DFT results

bare α-Al2O3(0001), F atom (bonded to W, and to Al of the surface; F-W 2.09 Å, F-surface Al 1.80 Å) of intact adsorbed WF6, coverage 0.73 per nm²; r2SCAN on r2SCAN+rVV10 geometries (remark: partly dissociated, with a bond stretched by over 18%; at best metastable, as a reacted form is lower; a bond of the surface opens); ground-state Bader charge of F -0.77 e; final-state partial charge on F from Bader analysis, including the charge of the core hole -0.03 e; increase in the adsorbate's Bader electron population with the core hole (an overestimate of the charge transfer) 0.18
a-SiO₂ functionalized with OH at 4.1 groups/nm², F atom (in a molecule with no bond to the surface; bonded to C; one of 6 alike) of intact adsorbed hexafluoroacetylacetone (enol), at a coverage of 0.69/nm²; r2SCAN on r2SCAN+rVV10 geometries (remark: one small patch, and a learned potential made the glass; the surface is metastable, as it has a lower form); ground-state Bader charge of F -0.66 e; final-state partial charge on F from Bader analysis, including the charge of the core hole 0.07 e; increase in the adsorbate's Bader electron population with the core hole (an overestimate of the charge transfer) 0.03; range of initial-state F 1s core-level shifts among like atoms (max − min) 0.60 eV
monoclinic HfO₂, F-Mg pair (F(O)–Mg(Hf)), charge -1, on the O site with 3 Hf at 2.04 to 2.14 Å, atom: F with 2 Hf at 2.13 to 2.23 Å, 1 Mg at 2.19 Å and 4 O at 2.54 to 2.77 Å, part of the defect; r2SCAN meta-GGA; ground-state Bader charge of F -0.81 e